Calculated properties

| crystal | system | method | remark | core-level Ti 2p3/2 binding-energy shift (relative to the substrate's own line) [eV] |
|---|---|---|---|---|
| clean (100) surface of TiN | surface Ti atom (bonded to 5 N, and to Cl of the adsorbate; 0.1 Å below the adsorbate-free surface's top heavy atom; one of 2 alike) beside intact adsorbed HfCp2Cl2, at a coverage of 0.86/nm² | RPBE ΔSCF on r2SCAN+rVV10 geometries | its lab check passed, but had no case like this | 0.12 |
| clean anatase-TiO₂(101) slab | surface Ti atom (bonded to 5 O, and to Cl of the adsorbate; 0.7 Å below the adsorbate-free surface's top heavy atom; one of 2 alike) beside intact adsorbed AlCl3, at a coverage of 0.86/nm² | PBEsol ΔSCF on r2SCAN+rVV10 geometries | its lab check passed, but had no case like this; less sure for a transition metal in a compound | -0.06 |